First-principles data

Crystal  Symmetry  Case  Theory  Formation energy [eV]
MgAg  Pm-3m  neutral Mg vacancy, Mg-rich  DFT-LDA  1.74
Ta₃NbC₄  Cmmm  neutral carbon vacancy, C-rich growth conditions  r²SCAN  0.40